Crystal & System & Method & Remark & Mo 3d5/2 binding energy (referenced to the Fermi level, calibrated to one measured line) [eV] & Mo 3d5/2 core-level shift with respect to the substrate line [eV] \\
\hline
bare Mo(110) & surface Mo atom (bonded to 10 Mo, and to C of the adsorbate; level with the adsorbate-free surface's top heavy atom) beside intact adsorbed 1,2,4-triazole, coverage 0.89 per nm² & RPBE ΔSCF on r2SCAN+rVV10 geometries & its lab check passed, but had no case like this & 227.68 & -0.21 \\